Computed values

| Crystal | System | Method | Remark | Result |
|---|---|---|---|---|
| clean GaN(10-10) slab | Si atom (bonded to 3 Cl and Si, and to N of the surface) of intact adsorbed Si2Cl6, coverage 1.01 × 10¹⁴ cm⁻² | r²SCAN on r²SCAN+rVV10 geometries | partly dissociated, with a bond stretched by over 18%; at best metastable, as a reacted form is lower | ground-state Bader charge of Si 2.62 e; Q_Bader of Si (final state, incl. core-hole charge) 1.62 e; increase in the adsorbate's Bader electron population with the core hole (an overestimate of the charge transfer) 0.44 |
| bare θ-TaN(0001), ending in Ta | Si atom (in C2H6Si; bonded to 2 C, and to 3 Ta of the surface) of reacted SiMe3Cl (split into C2H6Si (on Ta), CH3 (on Ta) and Cl (on Ta)), coverage 1.12 per nm² | r²SCAN on r²SCAN+rVV10 geometries | the surface is metastable, as it has a lower form; other products may be lower | ground-state Bader charge of Si 0.97 e; Q_Bader of Si (final state, incl. core-hole charge) 0.21 e; increase in the adsorbate's Bader electron population with the core hole (an overestimate of the charge transfer) 1.11 |
| Si at an Zr site in a-Ru50Zr50 | mean value over the sites sampled | r²SCAN | a learned potential made the glass | Si Bader charge -0.03 e; Bader atomic volume of Si 14.5 Å³; m_Si 0 μB; nearest-neighbor distance of Si 2.44 angstrom |
| bare 4H-SiC(11-20) | surface Si atom (bonded to 3 C, and to N of the adsorbate; 0.1 Å below the adsorbate-free surface's top heavy atom) beside reacted SiMe3(NMe2) (split into C4H12NSi (on C and Si) and CH3 (on Si)), coverage 0.93 × 10¹⁴ cm⁻² | r²SCAN on r²SCAN+rVV10 geometries | other products may be lower | ground-state Bader charge of Si 2.81 e; Q_Bader of Si (final state, incl. core-hole charge) 2.03 e |
| hydroxylated wurtzite ZnO(0001), with 5.6 bridging OH per nm² | Si atom (bonded to 4 F, and to O of the surface) of intact adsorbed SiF4, coverage 0.92 per nm² | r²SCAN on r²SCAN+rVV10 geometries | the slab has an unscreened polarization field; a bond of the surface opens | ground-state Bader charge of Si 3.27 e; Q_Bader of Si (final state, incl. core-hole charge) 3.52 e; increase in the adsorbate's Bader electron population with the core hole (an overestimate of the charge transfer) 0.32 |
| adsorbate-free Ta (110) facet | Si atom (in C3H9Si; bonded to 3 C, and to 3 Ta of the surface) of the adsorbed product of the step SiHMe3 → SiMe3* + H*, coverage 0.81 × 10¹⁴ cm⁻² | r²SCAN on r²SCAN+rVV10 geometries | the product may have lower forms | ground-state Bader charge of Si 1.55 e; Q_Bader of Si (final state, incl. core-hole charge) 0.74 e; increase in the adsorbate's Bader electron population with the core hole (an overestimate of the charge transfer) 0.80 |